Simulation summary

1. zirconium selenite (Zr(SeO$_{3}$)$_{2}$) [P$\bar{3}$, #147]: HSE06 hybrid DFT calculated smallest direct gap 5.57 eV